Computed values

3R-MoS2, point defect S_{Mo} by HSE06 (remark: further charges may be stable) => no-phonon line energy for hole trapping by the defect in charge state -1 0.67 eV, E_rel (h⁺ capture at q = -1) 0.04 eV, vertical emission energy for radiative hole capture by the -1 state 0.63 eV, 300 K emission peak width (FWHM) for capture of a VBM hole by the -1 charge state 0.10 eV
Ba2ScSbO6 (space group Fm-3m), W on Sb's site by r²SCAN with HSE06 band edges => no-phonon line energy for hole trapping by the defect in charge state 0 3.95 eV, E_rel (h⁺ capture at q = 0) 1.00 eV, average phonon energy for hole capture in charge state 0 85 meV, vertical emission energy for radiative hole capture by the 0 state 2.94 eV, 300 K emission peak width (FWHM) for capture of a VBM hole by the 0 charge state 0.71 eV
stannite SnCdCu2S4, point defect Cu_{Cd} by DD-RSH-CAM => no-phonon line energy for hole trapping by the defect in charge state -1 1.05 eV, E_rel (h⁺ capture at q = -1) 0.15 eV, average phonon energy for hole capture in charge state -1 32 meV, vertical emission energy for radiative hole capture by the -1 state 0.89 eV, 300 K emission peak width (FWHM) for capture of a VBM hole by the -1 charge state 0.22 eV
beta-WLa2O6 (space group No. 19), point defect Co_{W}, 4a position with (x, y, z) = (0.05, 0.73, 0.82) by r²SCAN with HSE06 band edges (remark: further charges may be stable) => zero-phonon transition energy for electron capture by the q = -1 defect 2.69 eV, structural relaxation energy after a defect of charge -1 captures an electron 0.77 eV, mean energy of the phonons coupled to electron capture by a center of charge -1 65 meV, S (Huang–Rhys, lower bound) for e⁻ capture at q = -1 11.8, classical electron capture barrier for charge state -1 1.20 eV, vertical emission energy for radiative electron capture by the -1 state 1.92 eV
Hf2ON2 (space group No. 1), point defect Nb_{Hf}, 1a position with (x, y, z) = (0.0, 0.51, 0.5) by r²SCAN with HSE06 band edges (remark: further charges may be stable) => no-phonon line energy for hole trapping by the defect in charge state 0 2.76 eV, E_rel (h⁺ capture at q = 0) 0.48 eV, average phonon energy for hole capture in charge state 0 77 meV, HR factor S, lower limit (h⁺ capture, charge state 0) 6.2, classical barrier ΔE_b for non-radiative hole capture in the 0 charge state 2.71 eV, vertical emission energy for radiative hole capture by the 0 state 2.28 eV
double perovskite NbTmBa2O6, point defect W_{Nb} by r²SCAN with HSE06 band edges (remark: further charges may be stable) => no-phonon line energy for hole trapping by the defect in charge state 0 3.57 eV, E_rel (h⁺ capture at q = 0) 0.90 eV, average phonon energy for hole capture in charge state 0 83 meV, HR factor S, lower limit (h⁺ capture, charge state 0) 10.8, classical barrier ΔE_b for non-radiative hole capture in the 0 charge state 1.98 eV, vertical emission energy for radiative hole capture by the 0 state 2.67 eV
Al4Sb3As (space group P-43m), Al vacancy by r²SCAN+rVV10 with HSE06 band edges => no-phonon line energy for hole trapping by the defect in charge state -2 0.82 eV, E_rel (h⁺ capture at q = -2) 0.13 eV, average phonon energy for hole capture in charge state -2 28 meV, vertical emission energy for radiative hole capture by the -2 state 0.69 eV, 300 K emission peak width (FWHM) for capture of a VBM hole by the -2 charge state 0.20 eV
Cd2MgTe3 (space group No. 9), point defect Cd_{i} by r²SCAN+rVV10 with HSE06 band edges (remark: further charges may be stable) => no-phonon line energy for hole trapping by the defect in charge state 0 1.49 eV, E_rel (h⁺ capture at q = 0) 0.23 eV, average phonon energy for hole capture in charge state 0 19 meV, vertical emission energy for radiative hole capture by the 0 state 1.26 eV, 300 K emission peak width (FWHM) for capture of a VBM hole by the 0 charge state 0.26 eV
GaInZnO4 (space group No. 160), point defect K_{In} by DD-RSH-CAM (remark: further charges may be stable) => zero-phonon transition energy for electron capture by the q = 0 defect 2.33 eV, structural relaxation energy after a defect of charge 0 captures an electron 1.13 eV, mean energy of the phonons coupled to electron capture by a center of charge 0 45 meV, S (Huang–Rhys, lower bound) for e⁻ capture at q = 0 25.3, classical electron capture barrier for charge state 0 0.32 eV, vertical emission energy for radiative electron capture by the 0 state 1.20 eV
SrGa2O4 (space group P21/c), interstitial O by r²SCAN with HSE06 band edges (remark: further charges may be stable) => no-phonon line energy for hole trapping by the defect in charge state -2 3.08 eV, E_rel (h⁺ capture at q = -2) 1.23 eV, average phonon energy for hole capture in charge state -2 44 meV, HR factor S, lower limit (h⁺ capture, charge state -2) 28.0, classical barrier ΔE_b for non-radiative hole capture in the -2 charge state 0.69 eV, vertical emission energy for radiative hole capture by the -2 state 1.85 eV
cubic InP (space group No. 216), point defect Al_{i} by HSE06 => no-phonon line energy for hole trapping by the defect in charge state +2 0.74 eV, E_rel (h⁺ capture at q = +2) 0.17 eV, average phonon energy for hole capture in charge state +2 27 meV, vertical emission energy for radiative hole capture by the +2 state 0.57 eV, 300 K emission peak width (FWHM) for capture of a VBM hole by the +2 charge state 0.23 eV
alpha-quartz-type GaAsO4 (space group No. 152), point defect As_{Ga} by r²SCAN with HSE06 band edges (remark: further charges may be stable) => zero-phonon transition energy for electron capture by the q = +1 defect 3.09 eV, structural relaxation energy after a defect of charge +1 captures an electron 2.03 eV, mean energy of the phonons coupled to electron capture by a center of charge +1 46 meV, classical electron capture barrier for charge state +1 0.14 eV, vertical emission energy for radiative electron capture by the +1 state 1.06 eV, PL FWHM (300 K, electron capture, initial charge +1) 0.85 eV
TaLi5O5 (space group No. 12), point defect W_{Ta} by r²SCAN with HSE06 band edges => no-phonon line energy for hole trapping by the defect in charge state 0 3.85 eV, E_rel (h⁺ capture at q = 0) 1.06 eV, average phonon energy for hole capture in charge state 0 93 meV, HR factor S, lower limit (h⁺ capture, charge state 0) 11.4, classical barrier ΔE_b for non-radiative hole capture in the 0 charge state 1.85 eV, vertical emission energy for radiative hole capture by the 0 state 2.79 eV
tetragonal perovskite TiBaO3, point defect O_{i} by HSE06 (remark: further charges may be stable; By its imaginary polar vibration the perfect crystal would distort at 0 K, and these numbers are for the undistorted form) => zero-phonon transition energy for electron capture by the q = +1 defect 2.68 eV, structural relaxation energy after a defect of charge +1 captures an electron 1.16 eV, mean energy of the phonons coupled to electron capture by a center of charge +1 111 meV, S (Huang–Rhys, lower bound) for e⁻ capture at q = +1 10.5, classical electron capture barrier for charge state +1 0.50 eV, vertical emission energy for radiative electron capture by the +1 state 1.52 eV
CuAu-ordered InCuS2 (space group No. 115), vanadium substituting for copper by HSE06 (remark: further charges may be stable) => zero-phonon transition energy for electron capture by the q = +2 defect 1.00 eV, structural relaxation energy after a defect of charge +2 captures an electron 0.35 eV, mean energy of the phonons coupled to electron capture by a center of charge +2 34 meV, S (Huang–Rhys, lower bound) for e⁻ capture at q = +2 10.4, classical electron capture barrier for charge state +2 0.30 eV, vertical emission energy for radiative electron capture by the +2 state 0.65 eV
VNbCu6Te8 (space group No. 111), point defect v_{Te}, Wyckoff 4n, x = 0.25, y = 0.25, z = 0.37 by r²SCAN+rVV10 with HSE06 band edges (remark: further charges may be stable) => zero-phonon transition energy for electron capture by the q = +1 defect 0.90 eV, structural relaxation energy after a defect of charge +1 captures an electron 0.05 eV, vertical emission energy for radiative electron capture by the +1 state 0.84 eV, PL FWHM (300 K, electron capture, initial charge +1) 0.12 eV